Relaxed structures from a DFT study of the recoil ejection of Mg from the surface of initially bare MgO(100), then modified (O replaced by 2 Cl: 2.8 per nm²)

They can include metastable forms, forms that only their symmetry keeps from distorting, and reference structures, such as a clean host or a free molecule. Many lattices were held, and may come from another functional. Learned potentials proposed many of the starting structures, and made any amorphous part.

A slab (8 Cl, 48 Mg and 44 O atoms), relaxed in r2SCAN with the first 32 atoms held:
100
Lattice="11.8655 0 0 0 11.8655 0 0 0 21" pbc="T T F"
O 1.464 1.476 2
O 4.431 1.476 2
O 7.397 1.476 2
O 10.364 1.476 2
Mg 2.948 2.96 2.04
Mg 5.915 2.96 2.04
Mg 8.881 2.96 2.04
Mg 11.847 2.96 2.04
O 1.464 4.442 2
O 4.431 4.442 2
O 7.397 4.442 2
O 10.364 4.442 2
Mg 2.948 5.926 2.04
Mg 5.915 5.926 2.04
Mg 8.881 5.926 2.04
Mg 11.847 5.926 2.04
O 1.464 7.408 2
O 4.431 7.408 2
O 7.397 7.408 2
O 10.364 7.408 2
Mg 2.948 8.892 2.04
Mg 5.915 8.892 2.04
Mg 8.881 8.892 2.04
Mg 11.847 8.892 2.04
O 1.464 10.375 2
O 4.431 10.375 2
O 7.397 10.375 2
O 10.364 10.375 2
Mg 2.948 11.859 2.04
Mg 5.915 11.859 2.04
Mg 8.881 11.859 2.04
Mg 11.847 11.859 2.04
Mg 7.397 1.419 4.027
Mg 4.461 10.404 4.025
O 5.914 11.857 4.046
O 8.832 0.006 4.074
Mg 4.468 1.444 4.107
Mg 1.455 1.484 4.142
O 11.851 2.963 4.104
Mg 1.464 4.439 4.127
Mg 4.413 4.444 4.147
Mg 7.418 4.458 4.118
Mg 10.388 4.451 4.099
O 2.951 5.905 4.13
O 5.904 5.911 4.141
O 8.892 5.938 4.095
O 11.842 5.921 4.083
Mg 1.437 7.394 4.093
Mg 4.413 7.386 4.142
Mg 7.405 7.412 4.13
Mg 10.377 7.408 4.093
O 8.84 8.918 4.144
O 11.829 8.89 4.088
Mg 1.436 10.356 4.125
Mg 7.394 10.445 4.084
O 11.858 11.858 4.127
Mg 10.336 1.438 4.152
O 3 2.938 4.192
O 8.844 2.933 4.157
O 2.983 8.92 4.16
O 5.904 8.96 4.237
Mg 10.327 10.424 4.151
O 2.999 11.829 4.221
O 5.933 2.926 4.256
O 7.472 4.497 6.141
O 1.371 7.394 6.123
O 1.45 1.472 6.208
O 10.385 1.541 6.178
Mg 11.849 2.963 6.201
Mg 9.041 3.097 6.233
O 1.422 4.457 6.184
O 10.404 4.492 6.207
Mg 8.908 5.944 6.19
Mg 11.841 5.926 6.196
O 4.41 7.359 6.167
O 7.434 7.426 6.208
O 10.374 7.385 6.207
Mg 9.002 8.805 6.198
Mg 11.817 8.886 6.181
O 1.423 10.316 6.189
O 10.367 10.331 6.195
Mg 6.018 3.219 6.339
Mg 2.852 5.967 6.283
Mg 5.975 5.961 6.338
Mg 2.78 8.72 6.273
Mg 5.875 8.661 6.304
Mg 2.692 11.798 6.302
Mg 11.864 11.847 6.308
Mg 2.772 3.024 6.434
O 4.411 4.459 6.512
Cl 4.638 1.302 6.668
Cl 7.378 10.51 6.898
Mg 9.42 0.049 7.088
Cl 4.228 10.15 7.483
Cl 7.662 1.828 7.719
Mg 4.163 4.74 8.586
Cl 2.662 6.47 8.78
Cl 11.112 11.843 8.76
Cl 6.288 5.559 8.893
Cl 2.89 2.868 8.982
